DFT results

Within r²SCAN+U, InVO(PO4) [P-1] is found to have an elastic constant C24 of 10.4 GPa, an elastic constant C25 of 0.2 GPa, an elastic constant C26 of -11.4 GPa, an elastic constant C34 of 22.5 GPa, an elastic constant C35 of 1.5 GPa and an elastic constant C36 of 12.9 GPa.
Within r2SCAN, monoclinic hafnium dioxide [P2_1/c, no. 14] is found to have an elastic constant C46 of -10.8 GPa.